ωB97M-V/SMD//B3LYP-D4 predicts that the reaction of aqueous HF₂⁻ with Si(SiH₃)₃-Br (a cluster model of Si after halogen etching) that breaks the Si-Br bond (1 extra explicit H2O, 1 M etchant, associative mechanism) (remark: this method missed its lab check; no saddle was found, so a constrained structure stands in for it; with so few waters the separated reactants lie too high, so the etchant seems too reactive) has a G(TS2) − G(separated reactants) for the Si–Br bond-breaking step at 25 °C of -14.8 kJ/mol.

DLPNO-CCSD(T)/CBS//B3LYP-D4 plus ωB97M-V/SMD solvation predicts that H₃O⁺-mediated Al–P bond hydrolysis in Al(OH)₂(H₂O)–PH₂ (AlP cluster model) in aqueous solution (hydrolytic pathway, 1 M etchant, 3 added explicit waters) (remark: this method missed its lab check; in ωB97M-V/SMD it lies below a neighboring minimum, so is no barrier from that side; includes the metal's uptake of water; the metal may hold too few waters) has a G(TS2) − G(separated reactants) for the Al–P bond-breaking step at 25 °C of -61.3 kJ/mol.

PBE0-D3(BJ)/SMD//B3LYP-D4 predicts that the TiF₃-NHTi(OH)₃ + HF/H₃O⁺ reaction (aq, Ti–N cleavage, cluster model of oxidized Ti nitride surface) (3 additional explicit water molecules, 1 M preassociated etchant, incoming ligand binds to the metal first) (remark: this method missed its lab check; in ωB97M-V/SMD it lies below a neighboring minimum, so is no barrier from that side; includes the metal's uptake of water; the metal may hold too few waters; forms with a further bridge, which can be much lower, were left out) has a ΔG of TS2 vs. separated reactants (H transfer, 25 °C) of -60.0 kJ/mol.

PBE0-D3(BJ)/SMD//B3LYP-D4 predicts that the aqueous-phase silicon–germanium bond oxidation of SiH(OH)₂-GeH₃ (a model cluster for SiGe) with H₂O₂ as the oxidant and F⁻ present (3 extra explicit H2O, preassociated etchant at 1 mol/L, multistep oxidation) (remark: this method missed its lab check; in ωB97M-V/SMD it lies below a neighboring minimum, so is no barrier from that side) has a G(TS2) − G(separated reactants) for the Si–Ge bond-breaking step at 25 °C of 21.2 kJ/mol.